First-principles data

We ran HSE on the oxygen vacancy complexed with NH in the vicinity of the SiO2/InGaZnO4 interface (both amorphous, model 2) (2.3 Å into the a-InGaZnO4 from interface 1) (remark: one site in one model; the passivant doesn't stay bonded at the defect) and found that its net spin magnetic moment in charge state +3 is 1 Bohr magnetons and its largest Hirshfeld atomic magnetic moment, on N, in charge state +3 is 0.44 Bohr magnetons.

When Ge dangling-bond defect of the Ge_2O≡Ge type near the interface of GeO2 on Ge(001) (distance from interface 1 into the Ge: 0.8 Å) is calculated with HSE (remark: one site in one model), the net spin magnetic moment in charge state -1 is 0.00 Bohr magnetons, the nearest-neighbor distance of the Ge atom, to O, charge state -1 is 1.805 angstrom and the IAO-based partial atomic charge on Ge at total charge -1 is 0.42 e.